Simulation summary

gaseous TaF5(OMe2), name: (dimethyl ether)pentafluorotantalum / ωB97X-D3(BJ) / largest F–Ta–O bond angle: 179 deg